Calculated properties

| formula | space group | system | method | remark | log10 of the hydrogen solubility (atoms per host atom) at 100 °C | log10 of the hydrogen solubility (atoms per host atom) at 400 °C | log10 of the hydrogen solubility (atoms per host atom) at 800 °C |
|---|---|---|---|---|---|---|---|
| TaSi2 | P6_222 | H in an interstitial position, p(H2) = 1 bar, compound formation neglected | r2SCAN+rVV10 on rescaled r2SCAN geometries | not checked against measurements | -17.0 | -11.0 | -8.3 |